First-principles data

[PBEsol] In4NP2As [Pm]: maximum zone-centre vibrational frequency of the computational cell = 484.5 cm^-1
[rVV10] ScFBrI [R3m]: maximum zone-centre vibrational frequency of the computational cell = 310.9 cm^-1
[r²SCAN+rVV10] GeS [R-3m]: maximum zone-centre vibrational frequency of the computational cell = 347.1 cm^-1
[PET-OMat-S (machine-learned potential)] Sn3Pb2S2Se3 [Imm2]: maximum zone-centre vibrational frequency of the computational cell = 193.7 cm^-1
[PET-MAD-S 1.6 (machine-learned potential)] Ga2BiSb [P-4m2]: maximum zone-centre vibrational frequency of the computational cell = 205.3 cm^-1, mixing energy relative to GaSb and GaBi in the F-43m structure = 9.327 meV atom⁻¹
[PBEsol] MgTiO3 [Pm-3m]: maximum zone-centre vibrational frequency of the computational cell = 934.6 cm^-1
[PET-MAD-S 1.6 (machine-learned potential)] silver gold tin antimonide (Ag2Au2SnSb) [P4mm]: maximum zone-centre vibrational frequency of the computational cell = 141.2 cm^-1
[HSE06] KRb3Ge2As4 [Cm]: maximum zone-centre vibrational frequency of the computational cell = 275.4 cm^-1, mixing energy relative to Rb2GeAs2 and K2GeAs2 in the Ibam structure = 2.092 meV atom⁻¹
[PBEsol] CsBaBi intermetallic [P4/nmm]: maximum zone-centre vibrational frequency of the computational cell = 105.1 cm^-1
[PET-OMAD-S (machine-learned potential)] Ba2CdC3N6 [C2/m]: maximum zone-centre vibrational frequency of the computational cell = 1995 cm^-1
[r2SCAN] sodium lithium strontium bromide (NaLiSrBr4) [Cm]: maximum zone-centre vibrational frequency of the computational cell = 281.6 cm^-1
[r²SCAN+D3(BJ)] hafnium tin sulfide (HfSnS4) [P2/m]: maximum zone-centre vibrational frequency of the computational cell = 341.1 cm^-1
[PET-OMat-S (machine-learned potential)] NiSn2Pb2 intermetallic [Immm]: maximum zone-centre vibrational frequency of the computational cell = 191.7 cm^-1
[MACE-MPA-0 (machine-learned potential)] ordered PbSnS1.5Te0.5 [Pmmm]: maximum zone-centre vibrational frequency of the computational cell = 210.4 cm^-1
[r2SCAN] calcium indium bismuth antimonide (Ca3In6BiSb2) [C2/m] (remark: doubtful: the k-mesh, or the interpolation on it, may be too coarse): maximum zone-centre vibrational frequency of the computational cell = 177.9 cm^-1
[HISS] beta-Cu2HgI4: maximum zone-centre vibrational frequency of the computational cell = 130.0 cm^-1
[r2SCAN] Cs2K2H3Br [Pmmm]: maximum zone-centre vibrational frequency of the computational cell = 676.0 cm^-1
[r2SCAN] B1 CaSe: maximum zone-centre vibrational frequency of the computational cell = 196.0 cm^-1
[r2SCAN] CaMg2N2 [P-3m1]: maximum zone-centre vibrational frequency of the computational cell = 542.4 cm^-1
[HSE06] Fe2AlV intermetallic [Cmmm]: maximum zone-centre vibrational frequency of the computational cell = 446.6 cm^-1
[MACE-MPA-0 (machine-learned potential)] ZrNi2B2 [I4/mmm]: maximum zone-centre vibrational frequency of the computational cell = 474.6 cm^-1
[optPBE-vdW] BaSe2O6 [R3]: maximum zone-centre vibrational frequency of the computational cell = 823.3 cm^-1
[r2SCAN] Zn4Se3SF4 [P1]: maximum zone-centre vibrational frequency of the computational cell = 515.5 cm^-1, mixing energy relative to ZnSeF and ZnSF in the C2 structure = 1.982 meV atom⁻¹
[LDA] rutile (TiO2): maximum zone-centre vibrational frequency of the computational cell = 817.7 cm^-1
[SevenNet-l3i5 (machine-learned potential)] Ti6ReMoNi4 [I4/mmm]: maximum zone-centre vibrational frequency of the computational cell = 246.6 cm^-1
[r2SCAN] NiAs-type MgO: maximum zone-centre vibrational frequency of the computational cell = 654.2 cm^-1
[HSE06] ordered Hg0.25Mg0.25Zn0.5Se0.25Te0.75 [Pm]: maximum zone-centre vibrational frequency of the computational cell = 279.4 cm^-1, mixing energy relative to HgZn3SeTe3 and HgMg3SeTe3 in the Amm2 structure = 14.43 meV atom⁻¹
[r2SCAN] ordered Cd0.25Hg0.75S [P-43m]: maximum zone-centre vibrational frequency of the computational cell = 279.5 cm^-1, mixing energy relative to CdS and HgS in the F-43m structure = 2.943 meV atom⁻¹
[PET-OMAD-S (machine-learned potential)] ordered InP0.75Sb0.25 [Pmm2]: maximum zone-centre vibrational frequency of the computational cell = 318.9 cm^-1
[LDA] BSeCl [Amm2]: maximum zone-centre vibrational frequency of the computational cell = 1036 cm^-1
[HISS] tetragonal WO3 [P4/ncc], +1% (001) biaxial strain (remark: doubtful): maximum zone-centre vibrational frequency of the computational cell = 1141 cm^-1, E_strain = 2.004 meV atom⁻¹, mean biaxial stress (tension positive) = 3.106 GPa
[HSE06] CuZn2BS4 [I-4]: maximum zone-centre vibrational frequency of the computational cell = 649.0 cm^-1